Computed values

Formula; Space group; Case; Functional; Remark; Result
CuMo₂Ru; P4mm; -; DFT-PBEsol; -; "mean density of states in a window of roughly ±0.2 eV centred on EF 1.012 states/eV per atom; mean Fermi velocity ⟨vF⟩ 2.589 10⁵ m/s; Hill-averaged shear modulus GH 63.06 GPa; polycrystalline Young's modulus (Hill) 175.2 GPa; elastic stiffness c11 316.6 GPa; elastic stiffness c12 262.7 GPa"
Mo₂RuW; Fm3̄m; -; DFT-PBEsol; -; "mean density of states in a window of roughly ±0.2 eV centred on EF 1.228 states/eV per atom; mean Fermi velocity ⟨vF⟩ 3.753 10⁵ m/s; Hill-averaged shear modulus GH 97.04 GPa; polycrystalline Young's modulus (Hill) 262.5 GPa; elastic stiffness c11 394.0 GPa; elastic stiffness c12 248.3 GPa"
tetragonal CsO2; I4/mmm; +2% biaxial strain in the (110) plane; DFT-r2SCAN; -; "mean density of states in a window of roughly ±0.2 eV centred on EF 2.242 states/eV per atom; mean Fermi velocity ⟨vF⟩ 0.846 10⁵ m/s; intraband plasma frequency ωp (isotropic average) 1.686 eV; directionally averaged resistivity–mean free path product 14.77 10⁻¹⁶ Ω m²; energy difference ΔE with respect to the unstrained lattice 3.564 meV/atom; mean in-plane normal stress in the tension-positive convention 1.016 GPa"
Ag₂Sc; I4/mmm; -; optB86b-vdW; -; "mean density of states in a window of roughly ±0.2 eV centred on EF 0.404 states/eV per atom; mean Fermi velocity ⟨vF⟩ 5.114 10⁵ m/s"
MoN₃TiZr; I4mm; -; DFT-PBEsol; -; mean density of states in a window of roughly ±0.2 eV centred on EF 0.496 states/eV per atom
NiAs-type SnCu; P63/mmc; +2% uniaxial strain along [0001]; DFT (LDA); -; "mean density of states in a window of roughly ±0.2 eV centred on EF 0.324 states/eV per atom; mean Fermi velocity ⟨vF⟩ 11.60 10⁵ m/s; energy difference ΔE with respect to the unstrained lattice 2.721 meV/atom"
Ni2AgGe; Fm-3m; -; DFT (LDA); -; "mean density of states in a window of roughly ±0.2 eV centred on EF 0.580 states/eV per atom; mean Fermi velocity ⟨vF⟩ 5.659 10⁵ m/s"
PdCuSnSb; P3m1; on the lattice of PdAuSnSb; DFT-PBE; -; "mean density of states in a window of roughly ±0.2 eV centred on EF 0.448 states/eV per atom; mean Fermi velocity ⟨vF⟩ 8.193 10⁵ m/s"
Mo₂NbW; Fm3̄m; -; DFT-r2SCAN; -; "mean density of states in a window of roughly ±0.2 eV centred on EF 0.466 states/eV per atom; Hill-averaged shear modulus GH 117.5 GPa; polycrystalline Young's modulus (Hill) 306.5 GPa; elastic stiffness c11 475.7 GPa; elastic stiffness c12 154.4 GPa; elastic stiffness c44 95.11 GPa"
L12 Co₃Ta; -; -1% uniaxial strain parallel to [001]; DFT (LDA); -; "mean density of states in a window of roughly ±0.2 eV centred on EF 1.011 states/eV per atom; mean Fermi velocity ⟨vF⟩ 2.565 10⁵ m/s"
HfN₄Nb₂Ta; P6̄m2; -; DFT-PBEsol; -; "mean density of states in a window of roughly ±0.2 eV centred on EF 0.183 states/eV per atom; Hill-averaged shear modulus GH 202.4 GPa; polycrystalline Young's modulus (Hill) 503.8 GPa; elastic stiffness c11 612.6 GPa; elastic stiffness c12 203.2 GPa; elastic stiffness c13 168.1 GPa"
GeSiTiV; Cmm2; -; DFT-PBEsol; -; "mean density of states in a window of roughly ±0.2 eV centred on EF 0.665 states/eV per atom; mean Fermi velocity ⟨vF⟩ 3.077 10⁵ m/s; intraband plasma frequency ωp (isotropic average) 4.401 eV; directionally averaged resistivity–mean free path product 10.59 10⁻¹⁶ Ω m²"
BCZr₂; P3̄m1; same cell size and shape as Zr₂CN; PBEsol+SOC; -; "mean density of states in a window of roughly ±0.2 eV centred on EF 0.465 states/eV per atom; mean Fermi velocity ⟨vF⟩ 4.455 10⁵ m/s"
TiNbC2; P-3m1; -; DFT-PBEsol; -; "mean density of states in a window of roughly ±0.2 eV centred on EF 0.364 states/eV per atom; mean Fermi velocity ⟨vF⟩ 4.775 10⁵ m/s; Hill-averaged shear modulus GH 160.1 GPa; polycrystalline Young's modulus (Hill) 399.8 GPa; elastic stiffness c11 472.0 GPa; elastic stiffness c12 142.7 GPa"
GeRu₂Ta; P4/mmm; -; DFT (LDA); -; "mean density of states in a window of roughly ±0.2 eV centred on EF 0.977 states/eV per atom; mean Fermi velocity ⟨vF⟩ 2.590 10⁵ m/s; maximum site-projected spin moment 0.000 μB"
ScCdGe; P63mc; -; SCAN; -; mean density of states in a window of roughly ±0.2 eV centred on EF 0.417 states/eV per atom
hexagonal B₂Hf; -; -; DFT (LDA); -; mean density of states in a window of roughly ±0.2 eV centred on EF 0.102 states/eV per atom
ε-NTi₂; P4₂/mnm; +1.6% uniaxial strain parallel to [110]; DFT-r2SCAN; -; "mean density of states in a window of roughly ±0.2 eV centred on EF 0.458 states/eV per atom; intraband plasma frequency ωp (isotropic average) 3.844 eV; directionally averaged resistivity–mean free path product 13.13 10⁻¹⁶ Ω m²; energy difference ΔE with respect to the unstrained lattice 3.499 meV/atom; uniaxial stress σ (positive in tension) 5.660 GPa"
B2 LaMg; -; +2% uniaxial strain parallel to [001]; AM05+SOC; -; "mean density of states in a window of roughly ±0.2 eV centred on EF 1.004 states/eV per atom; mean Fermi velocity ⟨vF⟩ 3.629 10⁵ m/s"
AlB2-type B₂Y; P6/mmm; (101̄0) biaxial strain, ε = +0.75%; DFT-PBEsol; -; "mean density of states in a window of roughly ±0.2 eV centred on EF 0.334 states/eV per atom; mean Fermi velocity ⟨vF⟩ 6.000 10⁵ m/s; intraband plasma frequency ωp (isotropic average) 5.253 eV; directionally averaged resistivity–mean free path product 11.26 10⁻¹⁶ Ω m²; energy difference ΔE with respect to the unstrained lattice 1.797 meV/atom; mean in-plane normal stress in the tension-positive convention 3.112 GPa"
O₂Pt; P4₂/mnm; same cell size and shape as SnO₂; DFT-PBE; -; mean density of states in a window of roughly ±0.2 eV centred on EF 0.664 states/eV per atom
L11 CuPt; R3̄m; -; DFT-r2SCAN; -; "mean density of states in a window of roughly ±0.2 eV centred on EF 0.388 states/eV per atom; mean Fermi velocity ⟨vF⟩ 8.032 10⁵ m/s"
NiZr₂; I4/mcm; -; DFT-r2SCAN; -; "mean density of states in a window of roughly ±0.2 eV centred on EF 0.932 states/eV per atom; intraband plasma frequency ωp (isotropic average) 3.080 eV; in-plane Drude plasma frequency 3.293 eV; bare c-axis plasma frequency ωp,c 2.601 eV; directionally averaged resistivity–mean free path product 14.49 10⁻¹⁶ Ω m²; (ρλ)_ab 13.32 10⁻¹⁶ Ω m²"
cubic NSc; -; at p = 6 GPa; DFT-PBEsol; -; "mean density of states in a window of roughly ±0.2 eV centred on EF 0.034 states/eV per atom; Hill-averaged shear modulus GH 177.7 GPa; polycrystalline Young's modulus (Hill) 427.0 GPa; elastic stiffness c11 485.1 GPa; elastic stiffness c12 115.0 GPa; elastic stiffness c44 173.0 GPa"
AgSn2; Fm-3m; on the lattice of PtSn2; WC; doubtful; "mean density of states in a window of roughly ±0.2 eV centred on EF 0.476 states/eV per atom; mean Fermi velocity ⟨vF⟩ 10.92 10⁵ m/s"
AuY; Pm3̄m; same cell size and shape as YCu; DFT-PBEsol; -; "mean density of states in a window of roughly ±0.2 eV centred on EF 0.627 states/eV per atom; mean Fermi velocity ⟨vF⟩ 6.291 10⁵ m/s"
rock-salt CTi; Fm3̄m; -; DFT-PBE; -; mean density of states in a window of roughly ±0.2 eV centred on EF 0.148 states/eV per atom
Al₂CuNi; P4/mmm; same cell size and shape as RuCuAl₂; DFT-r2SCAN; -; "mean density of states in a window of roughly ±0.2 eV centred on EF 0.255 states/eV per atom; mean Fermi velocity ⟨vF⟩ 8.870 10⁵ m/s"
CHf₂Ru; P6₃/mmc; -; DFT-PBE; -; mean density of states in a window of roughly ±0.2 eV centred on EF 0.621 states/eV per atom
Ru3Mo; Pm-3m; -; AM05; -; mean density of states in a window of roughly ±0.2 eV centred on EF 0.867 states/eV per atom
GeHf₂; I4/mcm; ε_biax = +2.4% in the (001) plane, all other strains zero; BLYP; doubtful: the k-mesh, or the interpolation on it, may be too coarse; mean density of states in a window of roughly ±0.2 eV centred on EF 0.397 states/eV per atom
gamma-CuTi; P4/nmm; -; DFT (LDA); -; "mean density of states in a window of roughly ±0.2 eV centred on EF 0.574 states/eV per atom; mean Fermi velocity ⟨vF⟩ 4.045 10⁵ m/s"